| compound | system | method | bond length d(O-H) [Å] | bond length d(O-Si) [Å] | bond length between surface O and adsorbate Al [Å] | H···acceptor distance of the hydrogen bond donated to O [Å] |
|---|---|---|---|---|---|---|
| α-quartz SiO<sub>2</sub>(0001) with a geminal silanol density of 9.7 nm⁻² | surface O atom (bonded to H and Si, and to Al of the adsorbate; donating an H bond to O; 0.1 Å below the adsorbate-free surface's top heavy atom) beside intact adsorbed AlMe3, coverage = 0.70/nm2 | r²SCAN+rVV10 | 1.00 | 1.65 | 2.00 | 1.63 |